Simulation summary

When H2S adsorbate on a bare β-Si3N4(0001) slab (coverage 0.67 per nm², intact) is calculated with HSE06-D3//r2SCAN+rVV10 (remark: not checked against measurements; the surface is metastable, as it has a lower form; at best metastable, as a reacted form is lower in r2SCAN+rVV10), the binding energy to the surface (negative if bound) is -1.61 eV.